DFT results

crystal & symmetry & theory & remark & result \\
\hline
SiTiZr & P$\bar{6}$2m & HISS & - & calculated VBM–CBM gap 0.00 eV \\
VMn2 & I4/mmm & HSE06 & - & Θ$_D$ (elastic) 652.0 K \\
Ru2CoAl3 & P4/mmm & r2SCAN & without LO-TO splitting & highest phonon wavenumber at q = 0 (without LO–TO splitting) 389 cm^-1 \\
BrClIRb$_3$ & Imm2 & MS1 & - & cell volume per atom 44.4 Å³ per atom \\